Crystal & Case & Method & Remark & Shortest bond length Y-O [Å] & Longest bond length Y-O [Å] & Bond length Y-Cl (to the adsorbate) [Å] \\
\hline
bare bixbyite Y2O3(111) & surface Y atom (bonded to 5 O, and to Cl of the adsorbate; 0.9 Å below the adsorbate-free surface's top heavy atom; one of 3 alike) beside reacted SiMe3Cl (split into C3H9Si (on O and Y) and Cl (on Y)), coverage 0.52 per nm² & r2SCAN+rVV10 & other products may be lower & 2.19 & 2.35 & 2.89 \\